DFT results

formula, case, functional, remark, result
amorphous indium gallium zinc oxide with an atomic ratio of In:Ga:Zn = 3:1:1, "O atom (bonded to 2 In and 1 Ga; to 3 In and 1 Ga without the defect; 3.06 Å from the defect) at an O vacancy (charge 0; the missing O was bonded to 1 In and 2 Ga; nearest metals In at 1.4 Å, Ga at 1.8 Å, Ga at 2.3 Å, In at 3.5 Å and In at 3.5 Å)", LAK on r2SCAN geometries, such values missed their lab check; a learned potential made the glass; it may ionize in a larger cell, ¹⁷O quadrupole coupling constant (C_Q) 3.68 MHz
amorphous In-Zn oxide (In:Zn = 1:5), "O atom (bonded to 1 In and 3 Zn at 1.95 to 2.13 Å), defect-free, quenched sample 5", DFT (r2SCAN), such values missed their lab check; a learned potential made the glass, ¹⁷O quadrupole coupling constant (C_Q) -2.48 MHz; electric-field-gradient (EFG) asymmetry η 0.78